Calculated properties

## orthorhombic HfMgB$_4$ in Immm, orthorhombic
GGA-PBEsol results
D(E) averaged from about 0.4 eV below to about 0.4 eV above E$_F$: 0.209 states/eV per atom

## tetragonal CaN$_2$ in I4/mmm, tetragonal, substitutional P impurity at the N site, 1-in-16 replacement
GGA-PBE results
D(E) averaged from about 0.4 eV below to about 0.4 eV above E$_F$: 0.468 states/eV per atom

## rhombohedral In$_2$NAs in R3m, rhombohedral, (0001) biaxial strain ε$_∥$ = -2%, ordered-cell indexing
r2SCAN+SOC results
D(E) averaged from about 0.4 eV below to about 0.4 eV above E$_F$: 0.176 states/eV per atom

## trigonal PtSSe in P3m1, trigonal, substitutional Sn impurity at the Pt site, 1-in-9 replacement
rev-vdW-DF2 results
D(E) averaged from about 0.4 eV below to about 0.4 eV above E$_F$: 0.153 states/eV per atom

## Ti$_2$InC MAX phase, neutral interstitial C, supercell size: 32 atoms
GGA-PBE results
D(E) averaged from about 0.4 eV below to about 0.4 eV above E$_F$: 0.434 states/eV per atom

## α-ThSi2-type LaSi$_2$, substitutional Ga impurity at the Si site, 1-in-20 replacement
PBE+D3(BJ) results
D(E) averaged from about 0.4 eV below to about 0.4 eV above E$_F$: 0.425 states/eV per atom

## hexagonal Ti$_2$Ga in P6$_3$/mmc, hexagonal, substitutional Ge impurity at the Ga site, 1-in-12 replacement
r²SCAN results
D(E) averaged from about 0.4 eV below to about 0.4 eV above E$_F$: 0.938 states/eV per atom

## TaMoS$_4$, substitutional Fe impurity at the Mo site in a sheet, dopant: Fe, 25%
GGA-PBE results
remark: doubtful
D(E) averaged from about 0.4 eV below to about 0.4 eV above E$_F$: 0.280 states/eV per atom

## tetragonal TiMo$_5$ in P4/mmm, tetragonal
PW91 results
D(E) averaged from about 0.4 eV below to about 0.4 eV above E$_F$: 0.647 states/eV per atom

## monoclinic ordered W$_{0.5}$Mo$_{0.5}$Te$_2$ in P2$_1$/m, monoclinic
PBE+D3(BJ) results
D(E) averaged from about 0.4 eV below to about 0.4 eV above E$_F$: 0.331 states/eV per atom
polycrystalline shear modulus in the Voigt-Reuss-Hill approximation: 27.06 GPa
Hill Young's modulus E$_H$: 69.50 GPa

## Sn4SSe5Te2 in P3m1
PBE+D3 results
D(E) averaged from about 0.4 eV below to about 0.4 eV above E$_F$: 0.278 states/eV per atom

## monoclinic Hf$_2$CN in C2/m, monoclinic
GGA-PBE results
D(E) averaged from about 0.4 eV below to about 0.4 eV above E$_F$: 0.308 states/eV per atom

## cubic MgCuAl$_4$O$_8$ in F-43m, cubic, neutral vacancy on the O sublattice (next to 3 Al and 1 Cu), supercell size: 28 atoms
GGA-PBEsol results
remark: doubtful: the average over energy may be far from the value at the Fermi level itself, and can even change the other way
D(E) averaged from about 0.4 eV below to about 0.4 eV above E$_F$: 0.099 states/eV per atom

## trigonal Au$_3$Mg$_2$ in P-3m1, trigonal
GGA-PBEsol results
D(E) averaged from about 0.4 eV below to about 0.4 eV above E$_F$: 0.336 states/eV per atom

## ThRh2Si2 in I4/mmm, Bi substituting for Si, 1 in 10
r2SCAN+rVV10 results
D(E) averaged from about 0.4 eV below to about 0.4 eV above E$_F$: 0.528 states/eV per atom

## tetragonal Si$_2$CGe in P-4m2, tetragonal, neutral vacancy on the C sublattice, 32-atom supercell, -1% in-plane biaxial strain, (001)-oriented in the ordered crystal's frame
DFT-LDA results
D(E) averaged from about 0.4 eV below to about 0.4 eV above E$_F$: 0.254 states/eV per atom